First-principles data

formula	symmetry	case	theory	remark	result
SnSi9C2	P3m1	-	rMS-RPBEl	-	electronic density of states near the Fermi level (within about 0.4 eV) 0.122 states/eV per atom
tetragonal triuranium silicide	I4/mcm	-	r²SCAN	-	electronic density of states near the Fermi level (within about 0.4 eV) 1.900 states/eV per atom
tetragonal PuPd$_2$Si$_2$	I4/mmm	-	LDA	-	electronic density of states near the Fermi level (within about 0.4 eV) 1.724 states/eV per atom; maximum site-projected spin moment 4.954 μB
monoclinic Fe$_2$Co$_5$Ni$_5$	C2/m	-0.5% biaxial strain in the (010) plane	PBEsol	-	electronic density of states near the Fermi level (within about 0.4 eV) 1.054 states/eV per atom; electron spin polarization in an energy window around E$_F$ -54.80 %; maximum site-projected spin moment 2.643 μB; E$_{strain}$ 0.465 meV/atom; average in-plane stress (σ$_{xx}$ + σ$_{yy}$)/2 (tensile > 0) -1.456 GPa
tetragonal Li$_3$InSc$_8$Ni$_4$	I4/mmm	-	r²SCAN	-	electronic density of states near the Fermi level (within about 0.4 eV) 0.715 states/eV per atom
monoclinic Y$_4$SiPTeSe	P2/m	-	r²SCAN	-	electronic density of states near the Fermi level (within about 0.4 eV) 0.261 states/eV per atom
PbO2	Pnma	+1.5% biaxial strain in the (010) plane	PBEsol	doubtful: the average over energy may be far from the value at the Fermi level itself, and can even change the other way	electronic density of states near the Fermi level (within about 0.4 eV) 0.597 states/eV per atom
cubic Mo$_4$GaTe$_4$Se$_4$	F$\bar{4}$3m	-0.75% biaxial strain in the (001) plane	r²SCAN	-	electronic density of states near the Fermi level (within about 0.4 eV) 0.486 states/eV per atom; electron spin polarization in an energy window around E$_F$ -25.23 %; maximum site-projected spin moment 0.225 μB
Cu3RuF7	Cm	-	r²SCAN	-	electronic density of states near the Fermi level (within about 0.4 eV) 0.565 states/eV per atom; electron spin polarization in an energy window around E$_F$ -95.82 %; maximum site-projected spin moment 0.670 μB
trigonal SbGa$_5$N$_5$As	P3m1	-	LDA	-	electronic density of states near the Fermi level (within about 0.4 eV) 0.076 states/eV per atom
tetragonal BaMn$_2$PSb	I4mm	no spin	MVS	-	electronic density of states near the Fermi level (within about 0.4 eV) 1.187 states/eV per atom
monoclinic Sr$_4$Ni$_3$PdIn$_4$	Pm	-	LDA	-	electronic density of states near the Fermi level (within about 0.4 eV) 0.650 states/eV per atom
orthorhombic TaRu$_6$Al$_5$	Cmmm	-	r²SCAN	-	electronic density of states near the Fermi level (within about 0.4 eV) 0.611 states/eV per atom
monoclinic Sr$_4$MgZn$_3$Ge$_4$	C2/m	-	r²SCAN	-	electronic density of states near the Fermi level (within about 0.4 eV) 0.196 states/eV per atom; total-energy difference E − E(ordered Imm2) 0.099 meV/atom
Pb3CGe2	P-4m2	-	PBEsol	-	electronic density of states near the Fermi level (within about 0.4 eV) 0.277 states/eV per atom
La3PtPd8	R-3m	-	r2SCAN+SOC	-	electronic density of states near the Fermi level (within about 0.4 eV) 0.505 states/eV per atom
WFeCo6	I4/mmm	on the lattice of WFeIr6	PBEsol	-	electronic density of states near the Fermi level (within about 0.4 eV) 1.587 states/eV per atom; electron spin polarization in an energy window around E$_F$ -42.27 %; shear modulus (VRH average) 49.92 GPa; isotropic Young's modulus in the Voigt–Reuss–Hill (VRH) scheme 104.9 GPa; maximum site-projected spin moment 3.235 μB; ν$_H$ 0.050
orthorhombic HfNbZr$_2$Ti$_4$As$_4$	Amm2	-	HSE06	-	electronic density of states near the Fermi level (within about 0.4 eV) 0.433 states/eV per atom
monoclinic Ti$_3$Si$_2$O	C2/m	-	LDA	-	electronic density of states near the Fermi level (within about 0.4 eV) 0.646 states/eV per atom
TiCu2Al	Pm-3m	-	BEEF-vdW	-	electronic density of states near the Fermi level (within about 0.4 eV) 0.644 states/eV per atom; electron spin polarization in an energy window around E$_F$ -0.71 %; maximum site-projected spin moment 0.926 μB
cubic CaRhAs	P2$_1$3	at 6 GPa	SCAN+rVV10	-	electronic density of states near the Fermi level (within about 0.4 eV) 0.280 states/eV per atom
monoclinic FeCoPd$_4$Ni$_{10}$	C2/m	+1% uniaxial strain along [010]	r²SCAN	-	electronic density of states near the Fermi level (within about 0.4 eV) 0.989 states/eV per atom; electron spin polarization in an energy window around E$_F$ -66.54 %; maximum site-projected spin moment 3.125 μB; E$_{strain}$ 0.797 meV/atom; uniaxial stress σ (positive in tension) 2.024 GPa
monoclinic Ta$_2$Pt$_2$S$_6$TeSe	Cm	-	r²SCAN	-	electronic density of states near the Fermi level (within about 0.4 eV) 0.334 states/eV per atom
tetragonal Sr$_4$CuAuAs$_2$	P4/mmm	P4/mmm order with 33% unlike pairs	r²SCAN	doubtful	electronic density of states near the Fermi level (within about 0.4 eV) 0.424 states/eV per atom